Computed values

Experimentally, unstrained KTaO3 (Pm-3m) has an electronic permittivity of 4.592. Experimentally, unstrained KTaO3 (cubic perovskite, Pm-3m) has a refractive index of 2.24 (single crystal, paraelectric phase). PBEsol gives cubic potassium tantalate (+1.8% shear strain between [001] and [110]) a mean electronic relative permittivity of 5.462 and a long-wavelength refractive index (mean over directions) of 2.337.